Computed values

Calculations on Ag/Cu(100), single adatom at a close-packed step with PBEsol (remark: the same calculation in r2SCAN+rVV10 missed its lab check on metal adatoms) yield an adsorption energy at the step foot, relative to the free atom (negative = bound) of -3.153 eV.
With r2SCAN+rVV10, we obtain for a single Ir adatom at an A-type step on Ir(111) with Zn in every other edge site (remark: this method missed its lab check on metal adatoms; the adatom is metastable, as it's lower once it enters or rearranges the surface; the added element's arrangement is assumed) an adsorption energy at the step foot, relative to the free atom (negative = bound) of -6.982 eV.
With PBEsol, we obtain for Cu/Rh(100), single adatom at a close-packed step (remark: the same calculation in r2SCAN+rVV10 missed its lab check on metal adatoms) an adsorption energy at the step foot, relative to the free atom (negative = bound) of -4.287 eV.
With RPBE, we obtain for a single Al adatom at an A step (with a square microfacet) of Ru(0001) (remark: the same calculation in r2SCAN+rVV10 missed its lab check on metal adatoms) an adsorption energy at the step foot, relative to the free atom (negative = bound) of -4.744 eV.